crystal & space group & theory & ΔE_f [eV atom⁻¹] \\
\hline
Mg3(O2)4 & R-3m, No. 166 & r²SCAN+rVV10 & -1.44 \\
LiMg7Si3P & R3m, No. 160 & r2SCAN & -0.34 \\